Simulation summary

maricite-type VMgAgO4
functional: HSE06 hybrid DFT
net magnetic moment μ: 0.00 μB per atom

ordered KCuSe0.5S0.5 (P-6m2, hexagonal)
functional: r²SCAN+rVV10
net magnetic moment μ: 0.00 μB per atom

ZnCa3SrSi7 (P-6m2, hexagonal), spin-orbit: if heavy
functional: isotropic Eliashberg theory in r²SCAN
isotropic Eliashberg Tc: 12.6 K

InKSb3P (Pnma, orthorhombic), temperature: 300
functional: Boltzmann equation in r²SCAN
average κL at 300 K (BTE, r2SCAN): 1.56 W m⁻¹ K⁻¹
lattice contribution to the thermal conductivity along the least conducting axis at 300 K, calculated by solving the BTE with the r²SCAN functional: 0.70 W m⁻¹ K⁻¹
κL anisotropy (max/min) at 300 K from the r²SCAN phonon BTE: 4.52
mean relative phonon linewidth at 300 K (BTE, r2SCAN): 1.61 %
off-diagonal fraction κOD/κL at 300 K (BTE, r2SCAN): 5.13 %